Calculated properties

LaRhPtAl (space group Cmcm)
functional: r²SCAN
volumetric mass density: 9.51 g cm⁻³
cohesive energy (E$_{coh}$): 5.78 eV per atom
N(E$_F$): 0.434 per eV per atom

Li$_2$AuBr$_3$ (space group C222, no. 21)
functional: HSE06
calculated bandgap: 3.16 eV